Calculated properties

## RuFe3O6 (space group Ia-3, #206)
r2SCAN+U results
remark: the magnetic order is undecided
largest atomic moment: 3.92 μB
magnetisation: 0.00 T

## NiYCaF7 (space group P2_1, #4)
r2SCAN+U results
largest atomic moment: 1.75 μB
magnetisation: 0.00 T
lead of parallel spins over the best other order: -15.9 meV per magnetic atom

## gamma′-Fe4N (space group Pm-3m, #221)
r2SCAN meta-GGA results
largest atomic moment: 3.12 μB
magnetisation: 2.33 T
size of the spin polarisation at Fermi level: 60 %
lead of parallel spins over the best other order: 272 meV per magnetic atom
measured: ordered moment = 2.98 μB (fcc, for Fe, 300 K, one of two Fe sublattices), saturation magnetisation = 1.75 T (293 K)

## WMn2CoO6 (space group R3, #146)
r2SCAN+U results
largest atomic moment: 4.17 μB
magnetisation: 0.00 T
lead of parallel spins over the best other order: -28 meV per magnetic atom

## Lu2Ta5V3Fe20 (space group I-4m2)
r2SCAN meta-GGA results
largest atomic moment: 2.53 μB
magnetisation: 0.98 T
size of the spin polarisation at Fermi level: 0.00 %

## ZrSc3N (space group P2/m, #10)
r2SCAN meta-GGA results
remark: the magnetic order is undecided
largest atomic moment: 0.47 μB
magnetisation: 0.12 T
size of the spin polarisation at Fermi level: 12 %
lead of parallel spins over the best other order: 0.0 meV per magnetic atom

## SnNiPa (space group F-43m, #216)
r2SCAN meta-GGA results
largest atomic moment: 0.58 μB
magnetisation: 0.15 T
size of the spin polarisation at Fermi level: 29 %
lead of parallel spins over the best other order: 18 meV per magnetic atom

## Nb2SeO6 (space group P-1)
r2SCAN+rVV10 results
largest atomic moment: 0.34 μB
magnetisation: 0.00 T
lead of parallel spins over the best other order: -32 meV per magnetic atom

## CrTiO4 (space group I-4)
r2SCAN+U results
largest atomic moment: 1.77 μB
magnetisation: 0.39 T
lead of parallel spins over the best other order: 13 meV per magnetic atom

## GeV2S4 (space group P21/m)
r2SCAN meta-GGA results
largest atomic moment: 2.26 μB
magnetisation: 0.00 T
lead of parallel spins over the best other order: -102.5 meV per magnetic atom

## FeMnNiZnSm2Ba2O10 (space group P-4m2, #115)
r2SCANh results
remark: 4f moments left out
largest atomic moment: 3.77 μB
magnetisation: 0.00 T
lead of parallel spins over the best other order: -102 meV per magnetic atom

## Zn14Co3Y2 (space group R-3m, #166)
r2SCAN meta-GGA results
largest atomic moment: 1.52 μB
magnetisation: 0.00 T
size of the spin polarisation at Fermi level: 0.00 %
lead of parallel spins over the best other order: -20 meV per magnetic atom

## CoTa3B4 (space group Pnma, #62)
r2SCAN meta-GGA results
largest atomic moment: 1.06 μB
magnetisation: 0.00 T
size of the spin polarisation at Fermi level: 0.00 %
lead of parallel spins over the best other order: -13 meV per magnetic atom

## Zn2InCrS5 (space group P3m1)
r2SCAN+rVV10 results
largest atomic moment: 2.82 μB
magnetisation: 0.00 T
lead of parallel spins over the best other order: -5 meV per magnetic atom

## HfTaFe4 (space group F-43m)
r2SCAN meta-GGA results
largest atomic moment: 2.39 μB
magnetisation: 1.04 T
size of the spin polarisation at Fermi level: 2 %
lead of parallel spins over the best other order: 109 meV per magnetic atom

## Y6B (space group Pmma)
r2SCAN meta-GGA results
remark: the magnetic order is undecided
largest atomic moment: 0.41 μB
magnetisation: 0.19 T
size of the spin polarisation at Fermi level: 2 %
lead of parallel spins over the best other order: 0.0 meV per magnetic atom

## CrMg5As4 (space group P2_1/m, #11)
r2SCAN+rVV10 results
remark: the magnetic order is undecided
largest atomic moment: 3.49 μB
magnetisation: 0.23 T
size of the spin polarisation at Fermi level: 100 %
lead of parallel spins over the best other order: 0.0 meV per magnetic atom

## MgFe3Ni4Sb4 (space group P-43m)
r2SCAN meta-GGA results
largest atomic moment: 3.32 μB
magnetisation: 0.00 T
size of the spin polarisation at Fermi level: 0.00 %
lead of parallel spins over the best other order: -23 meV per magnetic atom

## Li2IrTeSe5 (space group P21/c)
HSE06 hybrid DFT results
largest atomic moment: 0.18 μB
magnetisation: 0.06 T

## Mn3ScP3 (space group P2_1/m, #11)
r2SCAN+rVV10 results
largest atomic moment: 3.96 μB
magnetisation: 0.00 T
size of the spin polarisation at Fermi level: 0.00 %
lead of parallel spins over the best other order: -141 meV per magnetic atom

## VIn2AsSe6 (space group P2_1/m, #11)
r2SCAN+rVV10 results
remark: the magnetic order is undecided
largest atomic moment: 1.85 μB
magnetisation: 0.09 T
size of the spin polarisation at Fermi level: 57 %
lead of parallel spins over the best other order: 0.0 meV per magnetic atom

## RhMnB (space group P-62m, #189)
r2SCAN meta-GGA results
largest atomic moment: 3.59 μB
magnetisation: 1.41 T
size of the spin polarisation at Fermi level: 53 %
lead of parallel spins over the best other order: 39.6 meV per magnetic atom

## Al8Co2Fe3 (space group I-43m, #217)
r2SCAN meta-GGA results
largest atomic moment: 2.26 μB
magnetisation: 0.00 T
size of the spin polarisation at Fermi level: 0.00 %
lead of parallel spins over the best other order: -26 meV per magnetic atom

## La3V4Fe3 (space group P63/mmc)
r2SCAN meta-GGA results
largest atomic moment: 2.67 μB
magnetisation: 0.14 T
size of the spin polarisation at Fermi level: 8 %